When the neutral Pd vacancy (V_Pd) in Sc₂PtPd in P4/mmm (32-atom cell, from the pure elements) is calculated with MACE-MPA-0 (machine-learned potential), the formation energy is 1.91 eV.

When the neutral Pt vacancy (V_Pt) in Mo₉Pt₂Ag in P2/m (24-atom cell, from the pure elements) is calculated with DFT-HSE06 (remark: doubtful: it includes the strain energy of another functional's geometry), the formation energy is 4.35 eV.

When a neutral Mg vacancy (next to 1 Ga, 3 Mg and 12 Zn) in Mg3Zn8Ga in Cm (36-atom cell, from the pure elements) is calculated with PET-OMAD-S (machine-learned potential), the formation energy is 1.00 eV.

When the neutral Cu vacancy (V_Cu) (site 3 of 3) in PtCu₆ in I4/mmm (35-atom cell, Pt-rich) is calculated with DFT-HSE06 (remark: doubtful: it includes the strain energy of another functional's geometry), the formation energy is 0.84 eV.